DFT results

zinc-blende Si0.5Ge0.5, N(Si), an ordered alloy, charge 0, spin 1/2, about Td symmetry, nucleus: Ge with 4 Si at 2.40 to 2.43 Å, 4.1 Å from the atom with the most spin, mean of 12 alike by HSE06 (remark: the isotropic part lacks core polarization) -> isotropic component of the germanium-73 hyperfine tensor -9.57 MHz, ⁷³Ge axial hyperfine parameter b (defined by A∥ = a + 2b) -0.48 MHz
alpha-quartz germanium dioxide [P3121], N(O), charge +1, spin 1, about C1 symmetry, nucleus: Ge with 3 O at 1.71 to 1.72 Å and 1 N at 1.95 Å, 1.95 Å from the atom with the most spin by HSE06 (remark: a lower, rearranged state exists; the isotropic part lacks core polarization) -> isotropic component of the germanium-73 hyperfine tensor 7.92 MHz, ⁷³Ge axial hyperfine parameter b (defined by A∥ = a + 2b) 0.23 MHz
diamond-cubic Ge [Fd-3m], vacancy of Ge next to a vacancy of Ge, at the measured lattice, charge -3, spin 1/2, about C1 symmetry, nucleus: Ge with 3 Ge at 2.49 to 2.53 Å, 4.29 Å from the atom with the most spin by PBEsol on HSE06 geometries (remark: probably depends on the cell's size; sensitive to the k-mesh; rough, as it's sensitive to the k-mesh; the isotropic part lacks core polarization) -> isotropic component of the germanium-73 hyperfine tensor -1.70 MHz, ⁷³Ge axial hyperfine parameter b (defined by A∥ = a + 2b) -0.55 MHz